Relaxed structures from a DFT study of these cases:
- a Si dangling bond (backed by two N and one O) with P in place of the Si near the interface of Si2N2O on Si(001)
- a Si dangling bond (backed by two N and one O) near the interface of Si2N2O on Si(001)

They can include metastable forms and reference structures, such as a clean host or a free molecule. Learned potentials proposed many of the starting structures, and made any amorphous part.

A periodic cell (H7N50O25PSi160), relaxed in r2SCAN:
243
Lattice="11.5491 0 0 0 11.5491 0 -0.0578 0.2343 28.0609" pbc="T T T"
O 7.278 7.422 0.074
N 11.332 0.215 0.174
N 3.522 3.362 0.378
Si 9.51 3.919 0.719
Si 6.534 11.481 0.685
Si 1.393 0.355 0.887
Si 5.819 7.411 0.869
Si 1.369 7.815 0.901
Si 9.699 0.096 0.98
Si 5.13 3.668 0.972
Si 10.477 7.805 0.985
Si 2.099 4.054 1.156
Si 5.895 9.55 1.982
Si 1.892 9.835 2.046
Si 9.645 5.865 2.092
Si 5.83 1.776 2.152
Si 9.531 2.063 2.247
Si 9.733 9.667 2.24
Si 5.666 5.611 2.313
Si 1.678 2.104 2.412
Si 1.96 6.019 2.352
Si 3.9 9.745 3.36
Si 3.807 1.913 3.5
Si 7.707 5.771 3.516
Si 7.724 9.573 3.502
Si 7.643 1.98 3.612
Si 11.509 5.783 3.591
Si 0.073 9.752 3.606
Si 11.364 2.045 3.74
Si 3.842 5.916 3.713
Si 3.828 3.872 4.888
Si 7.707 3.904 4.946
Si 7.687 7.701 4.913
Si 11.536 7.77 4.913
Si 3.869 7.895 4.915
Si 7.684 11.539 4.878
Si 3.824 11.577 4.878
Si 11.503 0.073 5.006
Si 11.489 3.95 5.045
Si 5.755 0.051 6.244
Si 1.92 0.058 6.289
Si 1.927 3.884 6.284
Si 5.749 3.93 6.256
Si 1.925 7.782 6.269
Si 5.771 7.798 6.298
Si 9.607 7.75 6.296
Si 9.564 11.575 6.317
Si 9.571 3.921 6.364
Si 5.759 1.998 7.604
Si 1.935 5.825 7.612
Si 5.734 5.838 7.637
Si 1.916 1.981 7.651
Si 9.583 1.97 7.666
Si 9.588 5.841 7.692
Si 1.895 9.691 7.655
Si 5.761 9.72 7.659
Si 9.579 9.67 7.686
Si 3.844 2.014 8.988
Si 7.654 2 9.008
Si 11.527 1.981 8.998
Si 0.009 5.801 8.985
Si 3.819 5.815 9.012
Si 7.648 5.833 9.026
Si 3.828 9.71 9.015
Si 11.529 9.685 9.023
Si 7.656 9.717 9.05
Si 0.001 7.719 10.327
Si 3.821 7.752 10.33
Si 3.832 0.121 10.362
Si 7.655 0.114 10.403
Si -0.012 3.891 10.39
Si 3.811 3.899 10.408
Si 7.656 3.898 10.405
Si 7.639 7.763 10.357
Si -0.019 11.632 10.369
Si 9.606 7.728 11.636
Si 9.607 0.101 11.723
Si 1.911 0.16 11.723
Si 5.714 7.725 11.707
Si 1.914 7.758 11.695
Si 5.721 0.126 11.766
Si 1.888 3.894 11.807
Si 5.727 3.879 11.783
Si 9.605 3.89 11.756
Si 9.614 9.655 12.948
Si 1.899 9.742 12.955
Si 5.686 9.678 12.983
Si 5.737 5.812 13.109
Si 1.915 5.867 13.11
Si 9.566 5.856 13.052
Si 5.713 2.009 13.245
Si 9.646 1.978 13.168
Si 1.883 1.995 13.257
Si 7.655 9.548 14.204
Si 3.765 9.704 14.339
Si -0.01 9.829 14.276
Si 11.484 5.988 14.381
Si 7.723 1.936 14.518
Si 3.843 5.799 14.506
Si 7.666 5.774 14.462
Si 3.785 1.99 14.702
Si 11.504 2.038 14.678
Si 7.645 11.373 15.597
Si 7.578 7.749 15.72
Si 3.764 7.806 15.711
Si 11.511 7.996 15.656
Si -0.015 4.181 15.835
Si 7.807 3.883 15.892
Si 3.792 11.452 15.907
Si 11.425 11.501 15.934
Si 3.802 4.002 16.085
Si 9.536 8.223 16.889
Si 5.833 10.697 16.905
Si 1.838 7.869 17.064
Si 5.634 8.177 17.055
Si 5.893 3.668 17.227
Si 1.816 11.124 17.243
Si 9.355 11.124 17.164
Si 9.719 4.411 17.305
Si 1.783 4.627 17.307
O 9.286 0.999 18.021
N 1.66 6.29 17.998
N 1.887 9.463 17.956
N 9.081 9.589 18.039
N 6.082 2.199 18.27
H 10.06 3.351 18.276
Si 9.729 6.575 18.434
O 5.297 7.256 18.418
O 1.479 3.494 18.482
N 1.914 0.654 18.613
N 6.328 4.694 18.619
Si 6.141 0.504 18.737
N 8.226 7.158 19.073
Si 1.718 2.206 19.422
Si 5.495 5.966 19.402
Si 8.852 1.454 19.503
Si 6.654 3.267 19.507
Si 8.268 8.855 19.457
Si 1.076 6.536 19.64
N 10.983 7.031 19.618
N 4.836 11.222 19.622
Si 3.29 0.336 19.727
Si 1.609 9.471 19.652
N 7.481 0.494 19.892
H 7.892 6.68 19.905
O 6.795 9.407 19.924
N 3.362 2.042 19.973
N 8.255 3.02 19.976
N 4.101 5.103 19.954
O 0.031 9.655 19.989
N 2.07 7.907 20.252
O 10.127 1.165 20.464
N 2.463 10.629 20.628
Si 4.121 3.393 20.666
N 1.325 5.294 20.746
Si 10.799 8.397 20.677
O 5.716 3.12 20.846
O 6.237 6.477 20.818
Si 5.509 10.043 20.762
N 9.188 8.794 20.923
N 0.816 2.478 20.955
Si 2.988 5.443 21.184
N 4.71 8.612 21.398
Si 7.477 0.364 21.612
Si 10.859 2.054 21.615
Si 8.449 3.274 21.691
Si 3.067 8.101 21.662
O 10.062 3.486 21.809
Si 1.332 3.906 21.794
N 3.057 3.881 21.878
N 6.013 11.162 22.018
H 7.711 4.455 22.113
Si 5.887 7.468 22.084
O 11.478 8.185 22.137
Si 2.402 10.736 22.312
N 8.708 10.996 22.325
N 3.055 6.588 22.413
N 8.05 1.788 22.509
Si 8.643 9.315 22.46
N 7.134 8.493 22.729
O 3.604 11.654 22.761
N 2.509 9.142 22.89
O 1.119 11.308 23.058
N 10.794 1.393 23.232
Si 5.111 0.324 23.28
Si 9.149 0.713 23.417
N 5.132 2.058 23.378
H 6.024 2.537 23.359
N 0.803 4.312 23.437
N 5.356 6.418 23.441
H 6.761 8.804 23.629
Si 11.008 8.08 23.68
O 7.909 6.019 23.848
Si 3.734 6.093 23.92
N 10.477 6.506 23.922
N 9.672 9.13 23.892
Si 0.856 1.078 23.963
N 2.209 2.183 23.977
Si 3.886 2.697 24.323
Si 11.32 5.155 24.433
N 3.461 4.461 24.483
P 2.285 9.067 24.52
Si 6.488 5.977 24.603
Si 1.876 3.741 24.683
N 0.795 8.233 24.737
Si 9.169 5.924 24.818
N 5.362 11.379 24.879
N 8.516 11.57 24.902
N 9.903 4.368 25.033
N 3.115 7.293 25.158
O 6.496 4.495 25.258
Si 9.184 10.034 25.282
H 5.06 10.481 25.31
O 0.658 0.632 25.508
O 6.395 7.148 25.725
N 0.722 5.615 25.877
Si 1.46 7.128 25.891
N 4.148 2.183 25.975
Si 5.418 1.042 26.08
N 6.893 1.986 26.101
O 8.078 9.194 26.133
O 8.859 6.679 26.221
N 9.832 1.728 26.303
N 1.632 3.294 26.342
O 10.412 10.477 26.263
Si 8.269 0.996 26.361
Si 11.004 0.449 26.549
Si 9.796 3.426 26.45
O 4.386 9.418 26.544
Si 6.89 3.634 26.609
Si 7.645 7.712 26.589
Si 3.693 8.071 26.822
Si 2.95 2.484 27.157
Si 0.813 4.478 27.275
N 1.993 7.826 27.349
N 8.399 3.879 27.355
O 5.41 0.307 27.526
O 5.835 4.213 27.646
H 10.011 8.142 27.631
N 10.811 4.004 27.699
O 2.406 1.063 27.783
O 4.533 7.198 27.922
N 8.14 0.304 27.995

A periodic cell (H7N50O25PSi160, charge -3, net moment 1 μB), relaxed in r2SCAN:
243
Lattice="11.5491 0 0 0 11.5491 0 -0.0578 0.2343 28.0609" pbc="T T T"
O 7.294 7.422 0.074
N 11.343 0.202 0.157
N 3.528 3.344 0.359
Si 9.524 3.913 0.723
Si 6.546 11.465 0.697
Si 1.409 7.83 0.834
Si 1.399 0.345 0.886
Si 5.837 7.423 0.881
Si 9.713 0.085 0.98
Si 5.133 3.661 0.962
Si 10.514 7.804 0.968
Si 2.114 4.057 1.138
Si 5.917 9.55 2.001
Si 1.904 9.827 2.038
Si 5.832 1.77 2.142
Si 9.671 5.868 2.076
Si 9.547 2.056 2.241
Si 9.752 9.654 2.236
Si 5.69 5.605 2.301
Si 1.983 6.037 2.315
Si 1.688 2.109 2.395
Si 3.912 9.744 3.354
Si 3.813 1.918 3.493
Si 7.728 5.77 3.498
Si 7.749 9.576 3.504
Si 7.652 1.976 3.598
Si 11.538 5.79 3.566
Si 0.092 9.746 3.602
Si 11.38 2.039 3.729
Si 3.856 5.915 3.695
Si 3.834 3.875 4.887
Si 7.719 3.904 4.934
Si 7.701 7.696 4.912
Si 0.003 7.765 4.911
Si 3.885 7.892 4.91
Si 7.696 11.54 4.879
Si 3.835 11.578 4.874
Si 11.518 0.071 5.003
Si 11.505 3.954 5.028
Si 5.765 0.054 6.244
Si 1.933 0.061 6.289
Si 1.934 3.89 6.284
Si 5.761 3.931 6.25
Si 1.941 7.781 6.266
Si 5.783 7.797 6.297
Si 9.622 7.752 6.292
Si 9.577 11.58 6.314
Si 9.586 3.923 6.351
Si 5.766 1.998 7.601
Si 1.938 5.83 7.612
Si 5.743 5.84 7.63
Si 1.907 9.693 7.646
Si 1.923 1.984 7.651
Si 9.596 1.975 7.66
Si 9.597 5.843 7.682
Si 5.767 9.718 7.652
Si 9.588 9.67 7.671
Si -0.014 1.989 9.003
Si 3.853 2.019 8.989
Si 7.664 2.004 9.006
Si 0.011 5.811 8.988
Si 3.825 5.817 9.011
Si 7.655 5.831 9.019
Si -0.013 9.692 9.015
Si 3.837 9.713 9.013
Si 7.667 9.718 9.04
Si 0.002 7.732 10.331
Si 3.824 7.756 10.331
Si -0.013 0.088 10.373
Si 3.835 0.12 10.362
Si 7.661 0.113 10.399
Si -0.008 3.901 10.396
Si 3.812 3.901 10.413
Si 7.661 3.903 10.409
Si 7.644 7.764 10.354
Si 9.607 7.735 11.641
Si 9.609 0.109 11.721
Si 1.917 0.172 11.723
Si 5.718 7.727 11.703
Si 1.916 7.766 11.696
Si 5.729 0.133 11.757
Si 1.891 3.902 11.806
Si 5.73 3.882 11.779
Si 9.608 3.894 11.755
Si 5.686 9.684 12.978
Si 9.609 9.664 12.95
Si 1.898 9.753 12.955
Si 5.736 5.815 13.108
Si 1.918 5.872 13.109
Si 9.568 5.86 13.056
Si 5.71 2.013 13.241
Si 9.647 1.988 13.171
Si 1.882 2.005 13.26
Si 7.65 9.56 14.213
Si 3.766 9.711 14.342
Si -0.012 9.832 14.28
Si 11.489 5.991 14.389
Si 7.718 1.951 14.525
Si 3.842 5.807 14.515
Si 7.665 5.784 14.468
Si 3.784 2 14.713
Si 11.502 2.046 14.694
Si 7.636 11.392 15.6
Si 3.758 7.815 15.716
Si 7.569 7.758 15.725
Si 11.505 7.998 15.66
Si -0.009 4.184 15.847
Si 7.803 3.897 15.9
Si 3.784 11.461 15.912
Si 11.417 11.502 15.939
Si 3.793 4.013 16.091
Si 9.528 8.236 16.89
Si 5.826 10.703 16.901
Si 1.831 7.878 17.071
Si 5.625 8.192 17.057
Si 5.881 3.673 17.223
Si 1.805 11.125 17.246
Si 9.344 11.132 17.163
Si 9.717 4.433 17.303
Si 1.784 4.657 17.316
O 9.279 1.008 18.027
N 1.662 6.315 18.025
N 1.882 9.462 17.972
N 9.062 9.601 18.047
N 6.074 2.2 18.274
H 10.044 3.378 18.288
Si 9.731 6.594 18.439
O 5.286 7.266 18.42
O 1.478 3.531 18.502
N 1.908 0.686 18.597
N 6.295 4.7 18.629
Si 6.14 0.502 18.735
N 8.222 7.165 19.078
Si 1.704 2.228 19.424
Si 5.477 5.984 19.415
Si 8.837 1.458 19.507
Si 6.628 3.273 19.51
Si 8.248 8.862 19.462
N 10.983 7.053 19.622
N 4.838 11.237 19.623
Si 3.293 0.36 19.699
Si 1.082 6.565 19.672
Si 1.627 9.465 19.672
N 7.479 0.483 19.893
H 7.883 6.684 19.905
O 6.764 9.391 19.938
N 3.349 2.064 19.97
N 8.227 3.019 19.98
N 4.085 5.141 19.991
O 0.046 9.667 20.015
N 2.074 7.917 20.319
O 10.11 1.178 20.471
N 2.496 10.643 20.583
Si 4.098 3.423 20.667
Si 10.793 8.412 20.685
O 5.691 3.133 20.848
N 1.313 5.33 20.783
O 6.23 6.507 20.817
Si 5.476 10.033 20.774
N 0.784 2.513 20.945
N 9.178 8.811 20.922
Si 2.977 5.485 21.238
N 4.674 8.62 21.467
Si 7.463 0.352 21.612
Si 10.834 2.077 21.62
Si 8.415 3.272 21.695
O 10.025 3.504 21.806
Si 1.318 3.925 21.799
Si 3.014 8.134 21.803
N 3.035 3.893 21.875
N 6.004 11.144 22.017
H 7.667 4.447 22.114
Si 5.866 7.463 22.112
O 11.448 8.165 22.144
Si 2.376 10.787 22.256
N 8.695 10.994 22.336
N 8.021 1.783 22.508
N 3.034 6.593 22.509
Si 8.637 9.309 22.469
N 7.13 8.481 22.746
O 1.057 11.508 22.777
O 3.596 11.658 22.761
N 2.4 9.248 22.928
N 10.738 1.439 23.249
Si 5.104 0.29 23.287
Si 9.125 0.721 23.424
N 5.136 2.02 23.372
H 6.027 2.499 23.395
N 0.804 4.296 23.449
N 5.372 6.363 23.434
H 6.757 8.803 23.643
Si 11.007 8.047 23.696
O 7.928 5.993 23.846
Si 0.822 1.091 23.911
N 10.479 6.472 23.91
N 9.675 9.118 23.891
N 2.196 2.15 23.97
Si 3.764 6.028 24
Si 3.878 2.637 24.312
N 3.491 4.356 24.443
Si 11.342 5.15 24.462
Si 6.504 5.938 24.595
P 1.948 9.447 24.57
Si 1.893 3.709 24.674
Si 9.183 5.899 24.821
N 0.782 8.197 24.755
N 5.365 11.335 24.877
N 8.513 11.558 24.907
N 9.916 4.348 25.041
O 6.523 4.451 25.241
Si 9.181 10.019 25.28
H 5.057 10.42 25.309
O 0.619 0.617 25.448
N 3.247 6.933 25.36
O 6.416 7.089 25.734
Si 1.581 7.107 25.845
N 0.724 5.62 25.884
N 4.142 2.123 25.97
Si 5.417 0.992 26.081
N 6.888 1.955 26.113
O 8.072 9.172 26.118
O 8.878 6.667 26.22
N 9.828 1.714 26.308
N 1.633 3.274 26.336
O 10.406 10.462 26.265
Si 8.27 0.977 26.372
O 4.491 9.308 26.365
Si 11.003 0.436 26.534
Si 9.804 3.41 26.457
Si 6.897 3.607 26.608
Si 7.652 7.689 26.588
Si 3.75 7.991 26.711
Si 2.952 2.463 27.146
Si 0.824 4.481 27.258
N 2.027 7.885 27.305
N 8.404 3.859 27.358
O 5.425 0.252 27.526
O 5.832 4.197 27.627
H 9.998 8.159 27.632
N 10.823 3.99 27.697
O 2.404 1.041 27.771
N 8.15 0.285 27.999
O 4.543 7.251 27.96

A periodic cell (H7N50O25PSi160, charge -2, net moment 2 μB), relaxed in r2SCAN:
243
Lattice="11.5491 0 0 0 11.5491 0 -0.0578 0.2343 28.0609" pbc="T T T"
O 7.293 7.424 0.075
N 11.342 0.203 0.159
N 3.529 3.346 0.367
Si 9.524 3.915 0.718
Si 6.543 11.465 0.691
Si 1.409 7.832 0.834
Si 1.397 0.348 0.885
Si 5.835 7.424 0.876
Si 9.712 0.086 0.977
Si 5.135 3.667 0.959
Si 10.51 7.807 0.967
Si 2.111 4.059 1.136
Si 5.917 9.55 2
Si 1.904 9.829 2.039
Si 5.834 1.774 2.141
Si 9.667 5.869 2.078
Si 9.545 2.057 2.241
Si 9.753 9.657 2.236
Si 5.686 5.611 2.303
Si 1.982 6.038 2.316
Si 1.686 2.111 2.396
Si 3.911 9.745 3.356
Si 3.812 1.916 3.491
Si 7.725 5.769 3.503
Si 7.748 9.575 3.505
Si 7.651 1.976 3.6
Si 11.536 5.789 3.568
Si 0.091 9.749 3.602
Si 11.378 2.043 3.731
Si 3.853 5.916 3.697
Si 3.835 3.875 4.882
Si 7.719 3.903 4.936
Si 7.7 7.696 4.911
Si 0.001 7.766 4.908
Si 3.882 7.892 4.909
Si 7.696 11.541 4.878
Si 3.834 11.579 4.874
Si 11.517 0.073 5.002
Si 11.503 3.955 5.031
Si 5.764 0.054 6.242
Si 5.759 3.931 6.249
Si 1.931 0.061 6.287
Si 1.935 3.888 6.281
Si 1.938 7.782 6.265
Si 5.782 7.797 6.295
Si 9.621 7.75 6.291
Si 9.576 11.58 6.315
Si 9.585 3.923 6.353
Si 1.923 1.984 7.65
Si 5.766 2 7.601
Si 1.94 5.828 7.61
Si 5.742 5.839 7.631
Si 1.905 9.693 7.649
Si 9.595 1.975 7.662
Si 9.596 5.842 7.685
Si 5.768 9.72 7.654
Si 9.587 9.671 7.676
Si -0.014 1.987 9.001
Si 3.852 2.018 8.988
Si 7.663 2.004 9.006
Si 0.013 5.806 8.986
Si 3.825 5.817 9.01
Si 7.654 5.832 9.021
Si -0.013 9.69 9.018
Si 3.836 9.713 9.013
Si 7.665 9.719 9.043
Si 0.003 7.727 10.328
Si 3.824 7.755 10.329
Si -0.014 0.087 10.371
Si 3.835 0.122 10.361
Si 7.661 0.116 10.4
Si -0.008 3.898 10.394
Si 3.814 3.901 10.411
Si 7.66 3.902 10.408
Si 7.643 7.765 10.354
Si 9.608 7.733 11.638
Si 9.61 0.108 11.723
Si 1.916 0.169 11.723
Si 5.718 7.727 11.705
Si 1.916 7.764 11.695
Si 5.727 0.132 11.761
Si 1.891 3.9 11.808
Si 5.73 3.882 11.782
Si 9.608 3.894 11.756
Si 9.612 9.661 12.949
Si 1.899 9.749 12.955
Si 5.686 9.683 12.98
Si 5.737 5.816 13.109
Si 1.916 5.872 13.111
Si 9.567 5.86 13.055
Si 5.711 2.013 13.246
Si 9.647 1.986 13.173
Si 1.883 2.002 13.26
Si 7.653 9.556 14.209
Si 3.765 9.709 14.34
Si -0.011 9.832 14.279
Si 11.485 5.993 14.387
Si 7.721 1.947 14.525
Si 3.842 5.806 14.512
Si 7.665 5.781 14.466
Si 3.783 1.997 14.711
Si 11.504 2.046 14.691
Si 7.638 11.384 15.598
Si 3.757 7.813 15.715
Si 7.572 7.756 15.724
Si 11.506 8.001 15.662
Si -0.012 4.189 15.847
Si 7.803 3.894 15.901
Si 3.784 11.456 15.912
Si 11.418 11.502 15.939
Si 3.793 4.011 16.091
Si 9.528 8.233 16.893
Si 5.828 10.702 16.904
Si 1.832 7.877 17.074
Si 5.626 8.188 17.056
Si 5.882 3.675 17.229
Si 1.806 11.124 17.25
Si 9.344 11.13 17.167
Si 9.717 4.428 17.309
Si 1.782 4.654 17.322
O 9.279 1.008 18.024
N 1.663 6.313 18.022
N 1.882 9.461 17.97
N 9.065 9.598 18.044
N 6.075 2.201 18.27
H 10.05 3.368 18.285
Si 9.732 6.591 18.442
O 5.287 7.266 18.417
O 1.473 3.526 18.497
N 1.909 0.686 18.593
N 6.296 4.702 18.628
Si 6.141 0.504 18.738
N 8.222 7.164 19.075
Si 1.703 2.226 19.427
Si 5.476 5.985 19.417
Si 8.839 1.459 19.507
Si 6.631 3.273 19.511
Si 8.248 8.861 19.464
N 10.984 7.051 19.619
N 4.839 11.236 19.619
Si 3.294 0.36 19.7
Si 1.083 6.563 19.674
Si 1.627 9.464 19.672
N 7.481 0.484 19.891
H 7.88 6.683 19.902
O 6.764 9.391 19.93
N 3.35 2.065 19.967
N 8.23 3.021 19.977
N 4.085 5.141 19.99
O 0.045 9.664 20.009
N 2.075 7.916 20.316
O 10.113 1.177 20.468
N 2.495 10.644 20.581
Si 4.099 3.422 20.668
Si 10.793 8.411 20.684
O 5.692 3.132 20.846
N 1.316 5.327 20.782
O 6.232 6.508 20.816
Si 5.477 10.031 20.774
N 0.786 2.511 20.945
N 9.178 8.81 20.921
Si 2.979 5.484 21.24
N 4.675 8.618 21.464
Si 7.464 0.353 21.613
Si 10.835 2.076 21.62
Si 8.418 3.274 21.694
O 10.028 3.504 21.804
Si 1.319 3.923 21.8
Si 3.016 8.134 21.802
N 3.037 3.892 21.876
N 6.005 11.145 22.014
H 7.668 4.449 22.113
Si 5.867 7.463 22.112
O 11.449 8.165 22.142
Si 2.376 10.789 22.255
N 8.696 10.994 22.335
N 8.023 1.784 22.505
N 3.033 6.593 22.509
Si 8.637 9.31 22.47
N 7.13 8.484 22.744
O 1.057 11.508 22.778
O 3.597 11.663 22.753
N 2.403 9.249 22.927
N 10.739 1.439 23.249
Si 5.104 0.29 23.286
Si 9.126 0.721 23.423
N 5.139 2.02 23.374
H 6.029 2.5 23.395
N 0.804 4.296 23.449
N 5.372 6.364 23.434
H 6.752 8.812 23.637
Si 11.008 8.048 23.696
O 7.928 5.996 23.847
Si 0.823 1.091 23.911
N 10.479 6.474 23.911
N 9.675 9.119 23.891
N 2.197 2.15 23.972
Si 3.764 6.03 24.001
Si 3.88 2.639 24.312
N 3.491 4.358 24.444
Si 11.341 5.151 24.46
Si 6.504 5.938 24.595
P 1.953 9.448 24.57
Si 1.894 3.709 24.674
Si 9.184 5.902 24.822
N 0.783 8.2 24.755
N 5.361 11.335 24.876
N 8.513 11.559 24.907
N 9.916 4.349 25.043
O 6.524 4.451 25.241
Si 9.181 10.019 25.28
H 5.057 10.42 25.31
N 3.247 6.936 25.362
O 0.619 0.618 25.45
O 6.413 7.087 25.737
Si 1.581 7.109 25.844
N 0.723 5.623 25.884
N 4.144 2.128 25.972
Si 5.414 0.993 26.079
N 6.886 1.955 26.117
O 8.072 9.174 26.12
O 8.877 6.668 26.222
N 9.828 1.714 26.313
N 1.635 3.277 26.339
O 10.403 10.463 26.269
Si 8.269 0.977 26.37
O 4.498 9.307 26.383
Si 11.003 0.435 26.533
Si 9.804 3.411 26.456
Si 6.896 3.608 26.607
Si 7.65 7.69 26.587
Si 3.75 7.99 26.714
Si 2.953 2.466 27.146
Si 0.823 4.484 27.255
N 2.025 7.886 27.308
N 8.404 3.859 27.36
O 5.419 0.253 27.526
O 5.836 4.204 27.63
H 9.998 8.156 27.63
N 10.824 3.99 27.7
O 2.407 1.045 27.776
N 8.148 0.285 28.002
O 4.536 7.245 27.967

A periodic cell (H7N50O25PSi160, charge +2), relaxed in r2SCAN:
243
Lattice="11.5491 0 0 0 11.5491 0 -0.0578 0.2343 28.0609" pbc="T T T"
O 7.329 7.493 0.092
N 11.337 0.215 0.173
N 3.5 3.336 0.359
Si 9.496 3.909 0.706
Si 6.552 11.496 0.67
Si 5.851 7.689 0.805
Si 1.388 0.329 0.893
Si 5.095 3.708 0.912
Si 1.36 7.772 0.883
Si 9.714 0.097 0.98
Si 10.469 7.814 0.985
Si 2.075 4.026 1.131
Si 1.9 9.801 2.047
Si 5.814 1.824 2.118
Si 5.559 5.749 2.147
Si 9.613 5.874 2.073
Si 5.957 9.661 2.107
Si 9.534 2.069 2.253
Si 9.76 9.673 2.259
Si 1.68 2.092 2.418
Si 1.912 5.987 2.356
Si 7.623 5.831 3.416
Si 3.897 9.764 3.379
Si 3.811 1.914 3.488
Si 7.631 1.991 3.588
Si 11.463 5.783 3.589
Si 7.784 9.624 3.566
Si 0.096 9.749 3.619
Si 11.366 2.041 3.743
Si 3.819 5.934 3.675
Si 3.832 0.047 4.896
Si 3.83 3.889 4.871
Si 7.659 3.955 4.885
Si 7.681 7.704 4.908
Si 11.532 7.765 4.922
Si 3.863 7.897 4.915
Si 7.699 11.584 4.916
Si 11.516 0.077 5.021
Si 11.476 3.958 5.05
Si 5.743 3.937 6.248
Si 1.929 0.074 6.301
Si 5.76 0.064 6.261
Si 1.928 3.896 6.273
Si 9.534 3.94 6.326
Si 1.924 7.786 6.271
Si 5.769 7.803 6.293
Si 9.6 7.753 6.293
Si 9.579 11.598 6.335
Si 5.76 2.011 7.614
Si 1.937 5.832 7.617
Si 5.736 5.845 7.636
Si 1.922 1.997 7.657
Si 9.579 2.001 7.664
Si 9.587 5.845 7.687
Si 1.902 9.697 7.658
Si 5.765 9.722 7.663
Si 9.578 9.677 7.684
Si 3.85 2.022 8.997
Si 7.658 2.007 9.015
Si 11.527 2.004 8.993
Si 0.007 5.798 8.98
Si 3.827 5.815 9.014
Si 7.65 5.828 9.025
Si -0.019 9.691 9.017
Si 3.834 9.714 9.018
Si 7.661 9.719 9.052
Si 0.004 7.724 10.317
Si 3.829 7.756 10.33
Si -0.017 0.094 10.357
Si 3.837 0.12 10.363
Si 7.662 0.114 10.406
Si -0.007 3.899 10.394
Si 3.817 3.902 10.416
Si 7.662 3.903 10.414
Si 7.649 7.764 10.355
Si 9.617 7.721 11.638
Si 9.618 0.103 11.727
Si 1.914 0.166 11.717
Si 5.727 7.718 11.709
Si 1.918 7.755 11.688
Si 5.731 0.125 11.773
Si 1.893 3.897 11.811
Si 5.735 3.877 11.793
Si 9.615 3.889 11.762
Si 1.906 9.741 12.939
Si 9.626 9.651 12.943
Si 5.7 9.673 12.986
Si 5.751 5.81 13.114
Si 1.923 5.867 13.107
Si 9.574 5.852 13.057
Si 9.656 1.98 13.174
Si 1.891 1.996 13.254
Si 5.719 2.003 13.252
Si 7.677 9.532 14.216
Si 3.767 9.693 14.337
Si 0.009 9.822 14.281
Si 11.498 5.984 14.39
Si 7.735 1.935 14.53
Si 3.849 5.796 14.509
Si 7.681 5.764 14.473
Si -0.028 2.038 14.692
Si 3.787 1.985 14.71
Si 7.651 11.366 15.592
Si 7.591 7.735 15.736
Si 3.773 7.798 15.711
Si -0.03 7.99 15.662
Si 0.001 4.183 15.847
Si 7.82 3.88 15.908
Si 3.798 11.439 15.904
Si 11.436 11.494 15.932
Si 3.811 3.999 16.085
Si 9.554 8.215 16.909
Si 5.841 10.686 16.904
Si 1.853 7.856 17.09
Si 5.641 8.167 17.068
Si 5.898 3.66 17.243
Si 9.365 11.113 17.18
Si 9.739 4.411 17.326
Si 1.801 4.639 17.339
Si 1.821 11.095 17.271
O 9.296 1 18.006
N 1.69 6.299 18.03
N 1.903 9.433 17.977
N 9.092 9.581 18.045
N 6.096 2.187 18.266
H 10.09 3.342 18.284
O 5.309 7.255 18.426
O 1.498 3.493 18.487
Si 9.768 6.571 18.468
N 1.93 0.647 18.609
N 6.312 4.688 18.63
Si 6.165 0.491 18.739
N 8.254 7.144 19.083
Si 1.728 2.197 19.429
Si 5.497 5.97 19.43
Si 8.864 1.45 19.498
Si 6.654 3.258 19.516
Si 8.286 8.837 19.484
N 11.02 7.035 19.636
N 4.865 11.205 19.605
Si 3.323 0.333 19.715
Si 1.116 6.546 19.697
Si 1.661 9.44 19.694
N 7.512 0.465 19.876
H 7.904 6.661 19.906
O 6.8 9.368 19.927
N 3.377 2.042 19.96
N 8.255 3.01 19.973
N 4.106 5.126 20
O 0.079 9.646 20.015
N 2.107 7.897 20.35
O 10.136 1.153 20.454
N 2.539 10.605 20.604
Si 4.122 3.4 20.668
Si 10.84 8.397 20.71
O 5.716 3.109 20.848
N 1.341 5.3 20.788
O 6.264 6.482 20.828
Si 5.507 10.001 20.762
N 0.812 2.478 20.937
N 9.222 8.783 20.937
Si 3.001 5.46 21.254
N 4.711 8.592 21.469
Si 7.504 0.328 21.598
Si 10.859 2.046 21.61
Si 8.447 3.258 21.694
O 10.059 3.478 21.799
Si 1.342 3.886 21.789
Si 3.059 8.115 21.842
N 3.06 3.863 21.881
N 6.037 11.127 21.991
H 7.705 4.434 22.128
Si 5.904 7.445 22.118
O -0.032 8.175 22.171
Si 2.423 10.774 22.277
N 8.724 10.969 22.341
N 8.047 1.761 22.493
N 3.046 6.564 22.535
Si 8.684 9.287 22.484
N 7.168 8.471 22.748
O 3.626 11.703 22.723
O 1.075 11.467 22.764
N 2.532 9.253 23.022
Si 5.142 0.31 23.225
N 10.761 1.41 23.241
Si 9.148 0.707 23.415
N 5.178 2.021 23.393
H 6.055 2.522 23.414
N 0.808 4.241 23.438
N 5.385 6.368 23.463
H 6.782 8.822 23.627
Si 11.092 8.057 23.73
Si 0.834 1.047 23.904
O 7.953 6.052 23.873
N 10.535 6.486 23.945
N 9.739 9.115 23.914
N 2.212 2.104 23.972
Si 3.782 5.966 24.005
Si 3.883 2.598 24.307
Si 11.323 5.088 24.421
N 3.495 4.305 24.452
Si 6.529 5.947 24.61
P 1.985 9.557 24.616
Si 1.893 3.657 24.667
Si 9.213 5.93 24.835
N 0.907 8.192 24.798
N 5.414 11.339 24.822
N 8.529 11.553 24.909
N 9.881 4.341 25.023
H 5.247 10.387 25.118
O 6.554 4.444 25.221
Si 9.208 10.018 25.281
N 3.24 6.791 25.423
O 0.608 0.637 25.461
O 3.271 9.354 25.654
O 6.428 7.084 25.781
N 0.685 5.53 25.87
Si 1.538 6.975 25.85
N 4.139 2.068 25.979
Si 5.423 0.959 26.072
N 6.873 1.935 26.148
O 8.068 9.178 26.096
N 9.816 1.718 26.326
N 1.626 3.223 26.339
O 8.915 6.672 26.255
O 10.404 10.466 26.304
Si 8.272 0.968 26.363
Si 9.775 3.414 26.444
Si 10.997 0.446 26.536
Si 6.882 3.603 26.592
Si 7.692 7.693 26.595
Si 3.514 8.018 26.598
Si 2.945 2.426 27.141
Si 0.8 4.417 27.248
N 8.377 3.861 27.362
N 1.978 7.696 27.372
O 5.452 11.649 27.47
O 5.795 4.218 27.581
H 9.996 8.197 27.64
N 10.794 3.976 27.7
O 4.705 8.19 27.655
O 2.424 1.011 27.81
N 8.152 0.286 28.016
